Calculated properties

| Formula | Space group | Theory | Remark | Result |
|---|---|---|---|---|
| Tm/Cd2SeTe(110) Schottky contact | - | r²SCAN | - | interface energy E_int -3.05 J/m^2 |
| P2/c InNbO4(110)/Pm-3m LaAlO3(110) interface | - | r²SCAN+rVV10 with HSE06 band edges | - | valence band offset (InNbO4 relative to LaAlO3) -0.734 eV; conduction band offset (InNbO4 relative to LaAlO3) -0.733 eV |
| F-43m ZnTe(110)/C2/m Y2Si2O7(110) interface | - | r²SCAN+rVV10 with HSE06 band edges | - | valence band offset (ZnTe relative to Y2Si2O7) 3.10 eV; conduction band offset (ZnTe relative to Y2Si2O7) -1.49 eV |
| Pmn21 Cu3AsS4(010)/P63/mmc MoTe2(0001) interface | - | r²SCAN+rVV10 with HSE06 band edges | - | valence band offset (Cu3AsS4 relative to MoTe2) 0.0658 eV; conduction band offset (Cu3AsS4 relative to MoTe2) -0.173 eV |
| GaNb5Sn2 | I4/mcm | r²SCAN | - | rigidity modulus 85 GPa; Young's modulus 218 GPa |
| β-Al0.25In0.25Ga1.5O3/β-Ga1.5Al0.5O3 heterojunction, coherently strained to (010)-oriented β-Al0.25In0.25Ga1.5O3 | - | a dielectric-dependent hybrid+SOC | this method failed a lab check: barrier for holes | valence band offset (β-Al0.25In0.25Ga1.5O3 relative to β-Ga1.5Al0.5O3) -0.0785 eV |
| Fm-3m Au(110) on Pca21 ZrO2(110), fit 3 | - | r²SCAN+rVV10 | this method failed a lab check: work of separation | work per unit area to separate the interface into two free surfaces 1.22 J/m^2 |
| Pnma Co2Si(101) grown on Fm-3m Li2Se(111) | - | r²SCAN+rVV10 | this method failed a lab check: work of separation | work per unit area to separate the interface into two free surfaces 0.908 J/m^2 |
| wolframite InTaO4 | P2/c | G0W0 with the Bethe-Salpeter equation (from r²SCAN) | - | lowest direct exciton energy (G0W0+BSE) 5.25 eV; calculated Eb of the optical-gap exciton 0.66 eV |
| NiGa on Ge(001) | - | r²SCAN | - | interface energy E_int 0.877 J/m^2 |
| F-43m AlAs(110)/Ia-3 La2O3(110) interface | - | r²SCAN+rVV10 with HSE06 band edges | - | valence band offset (AlAs relative to La2O3) 2.67 eV; conduction band offset (AlAs relative to La2O3) -0.264 eV |
| Fm-3m Al(111) grown on P2/c NiWO4(120) | - | r²SCAN+rVV10 | this method failed a lab check: work of separation | work per unit area to separate the interface into two free surfaces 1.02 J/m^2 |
| I-42d ZnSnAs2(110)/F-43m CdS(110) interface | - | r²SCAN+rVV10 with HSE06 band edges | - | valence band offset (ZnSnAs2 relative to CdS) 1.43 eV; conduction band offset (ZnSnAs2 relative to CdS) -0.0380 eV |
| P-6m2 InSe(0001) grown on P63/mmc MoTe2(0001) | - | r²SCAN+rVV10 | - | work per unit area to separate the interface into two free surfaces 0.243 J/m^2; minimum distance across the interface d_min 3.73 Å; interface dipole 0.0983 eV |
| Pnma Sr2Si(100) on F-43m CdTe(110) | - | r²SCAN+rVV10 | - | work per unit area to separate the interface into two free surfaces 1.18 J/m^2; minimum distance across the interface d_min 2.51 Å; interface dipole -1.90 eV |
| P42/nmc HgI2(001) on P63/mmc BN(0001) | - | r²SCAN+rVV10 with HSE06 band edges | - | valence band offset (HgI2 relative to BN) 0.493 eV; conduction band offset (HgI2 relative to BN) -3.26 eV |